formula  space group  theory  average volume of rubidium atoms by Bader partitioning [Å³]  average volume of plutonium atoms by Bader partitioning [Å³]  average volume of tellurium atoms by Bader partitioning [Å³]
Rb2PuTe3  C2/m  r²SCAN+rVV10  30.1  22.9  52.6